Y3Si [Pnma], (010) surface, 13.6 Å film
functional: HSE06
vacuum work function: 3.06 eV

La2Sc2Sb2P [I4/mmm]
functional: r2SCAN
density of states N(E) averaged over approximately EF ± 0.2 eV: 0.847 states/eV per atom

YZr2Ga9 [P4/mmm], neutral Ga vacancy (site 3 of 4), 24-atom cell
functional: r2SCAN
average outward relaxation of the first-neighbor shell around the defect: -0.071 Å
maximum host-atom displacement: 0.262 Å

Ba5Pd2Bi [Fmmm], neutral vacancy on the Ba sublattice (14-fold site), vs. pure elements, 32 atoms/cell
functional: PET-OMAD-S (machine-learned potential)
E_form: 0.28 eV

CrB-type YSi [Cmcm]
functional: PBEsol
density of states N(E) averaged over approximately EF ± 0.4 eV: 0.543 states/eV per atom

AgIn5S4Se4 [P-42m], As on the Se site, 1 out of 8
functional: LDA
remark: doubtful: the k-mesh, or the interpolation on it, may be too coarse
total spin magnetic moment of the cell: 0.259 μB
max. atomic spin moment ms: 0.094 μB

Sn5GeSe6 [C2/m], neutral Sn-on-Se antisite (site 1 of 2), 36 atoms per supercell
functional: r2SCAN
remark: doubtful
total spin magnetic moment of the cell: 0.359 μB
max. atomic spin moment ms: 0.048 μB

Ni4Au2Sn7, (001) film, about 8 Å thick (on the ordered crystal's own axes)
functional: HSE06
density of states N(E) averaged over approximately EF ± 0.2 eV: 0.488 states/eV per atom

ordered Sr0.5Ca0.5N2 [C2], Eu on the Sr site, 1 out of 4
functional: HISS
remark: doubtful: the cells may be in different spin or electronic states, so their differences needn't come from the stated change
density of states N(E) averaged over approximately EF ± 0.4 eV: 0.000 states/eV per atom

Mg2Y [I41/amd], (001) slab, t_film = 13.8 Å
functional: HSE06
remark: doubtful: it includes the strain energy of another functional's geometry
surface energy per unit area: 0.89 J m⁻²

CuZnAs [P63mc]
functional: PET-OMat-S (machine-learned potential)
bulk elastic modulus: 69 GPa

Ni2In3 [P-3m1], (11-20) slab, t_film = 4.4 Å
functional: SevenNet-0 (machine-learned potential)
surface energy per unit area: 0.68 J m⁻²